At the r2SCAN+rVV10 level, the reaction Ti-O + H2 → Ti-H + H-O of one molecule with one Ti-O bond in amorphous SrTiO3 (at one 1.8 Å bond picked as typical, with the attacked Ti bonded to 4 O, and the leaving O to 1 Ti and 4 Sr at angles of 83°, 86°, 106° and 120° to the bond, in the product) (remark: a learned potential made the glass; other bonds change too; reducing the cations instead may be far more favourable; the attacked bond doesn't fully break) shows a Ti–O distance for the scissile bond (attacked to departing atom) of 2.03 Å, a Ti–H distance (attacked atom to the molecule's attacking atom) of 1.85 Å, a r(attacking H···transferred H) of 3.37 Å and an interatomic distance between the departing O and the migrating H of 0.99 Å.